First-principles data

At the HSEsol level, WRbCsO4 (Pnma) shows a computed band gap of 6.35 eV.
According to r2SCAN+rVV10, CsBr2F (P-6m2) has a volume of 38.5 Å³ per atom.